Simulation summary

Within r2SCAN+rVV10, SnCdGeSb$_{2}$ in Imma is found to have a volume of 32 Å³/atom.

Sc$_{3}$BSe$_{6}$ in P1 was studied in r2SCAN+rVV10, where its volume equals 23 Å³/atom.